First-principles data

| crystal | symmetry | system | functional | remark | result |
|---|---|---|---|---|---|
| RuNiCo3 | I4mm | - | GGA-PBE | doubtful | N(E) within ~0.2 eV of E_F 1.504 states/eV per atom |
| ZrPtS2Se2 | C2/m | (100) in-plane biaxial strain of -1% | LDA | - | volume 19.9 Å³/atom |
| alpha-NaS | P-62m | - | PBE+D4 | - | electron band mass 0.38 m₀ |
| germanium-I | - | 1.5 GPa | HSE06 | - | calculated VBM–CBM gap 0.98 eV |